According to DFT-r2SCAN, CaTiP2O8 [C2/c, no. 15] has a zz component of the Ca electric-field-gradient tensor in its principal axis system of -1.86 ×10²¹ V/m², a calcium electric field gradient (EFG) asymmetry parameter of 0.59, a modulus of the calcium nuclear quadrupole coupling e²Qq/h of 1.84 MHz, a highest pure quadrupole resonance frequency of calcium of 0.379 MHz, a zz component of the Ti electric-field-gradient tensor in its principal axis system of -6.27 ×10²¹ V/m² and a titanium electric field gradient (EFG) asymmetry parameter of 0.10.
According to r2SCAN+rVV10, Cd2K3Cl7 [I4/mmm, no. 139] has a zz component of the Cd electric-field-gradient tensor in its principal axis system of -2.95 ×10²¹ V/m² and a cadmium electric field gradient (EFG) asymmetry parameter of 0.00.
At the r2SCAN+rVV10 level, Ra4AsI5 [Immm] shows a ΔHf of -1.82 eV per atom.
At the DFT-r2SCAN level, MnCo5Ga4 [P4/mmm] shows a CIELAB lightness of 73, an a* coordinate in CIELAB color space of 2, a b* (CIELAB color) of 2 and a chroma C* of 3.
At the DFT-r2SCAN level, Cd2(BO3)(OH)·H2O [P1, no. 1] shows a mh* at 6° from [110] of 1.4 mₑ, a mh* at 8° from [1−10] of 4.7 mₑ and a hole effective mass at 2 degrees from the direction perpendicular to the ab plane of 29 mₑ.
At the r2SCAN+rVV10 level, CuC3NH4I [P-1, no. 2] shows a modulus of the copper nuclear quadrupole coupling e²Qq/h of 26.5 MHz, a highest pure quadrupole resonance frequency of copper of 13.6 MHz, a zz component of the I electric-field-gradient tensor in its principal axis system of 25.9 ×10²¹ V/m², an iodine electric field gradient (EFG) asymmetry parameter of 0.63, a modulus of the iodine nuclear quadrupole coupling e²Qq/h of 430 MHz and a highest pure quadrupole resonance frequency of iodine of 121 MHz.
According to r2SCAN+rVV10, Sc2TmTl3Se6 [C2/m, no. 12] has a splitting of the top two valence bands of 0.96 eV.
According to r2SCAN+rVV10, BaB2Se4 [Cc, no. 9] has a mh* at 6° from [101] of 1.0 mₑ, a hole effective mass along [010] of 2.8 mₑ and an effective mass of holes in the [10−1] direction of 2.9 mₑ.